Computed values

According to GGA-PBEsol, the band of the Hf-O stretch of OH bonded to Hf (mixed with the bend of OH bonded to Hf; the 2nd highest in wavenumber of 3 such; one mode per cell) at the reacting site before the step Hf-O-H* + AlMe3 → Hf-O-AlMe2* + CH4 (earlier: HfCl4 binds at O-H and loses Cl as HCl, then H2O replaces the grafted group's Cl with OH, releasing HCl (three times)) on (101) surface of α-cristobalite SiO2 with 4.9 Q³ silanols/nm² (simulation cell of 1.6 nm²) has an average length of the stretching bonds of 1.993 Å.